PBEsol predicts that B3P2As [I-4m2] (+0.5% uniaxial strain along [100]) has a hole mass (harmonic mean over directions) of 0.262 m_e, an energy relative to the unstrained cell of 0.316 meV/atom and a uniaxial stress, positive in tension of 1.754 GPa.